Calculated properties

Calculations on a surface Co atom (bonded to 9 Co, and to 2 N of the adsorbate; level with the adsorbate-free surface's top heavy atom) beside intact adsorbed N2O on bare Co(0001) slab (coverage 1.19 per nm²) with PBEsol ΔSCF on r2SCAN+rVV10 geometries (remark: its calibration, in a metal, may not carry over; at best metastable, as a reacted form is lower; about the mean of a spin-split line) yield a core-level Co 2p3/2 binding energy (from the Fermi level, calibrated to one measured line) of 778.21 eV.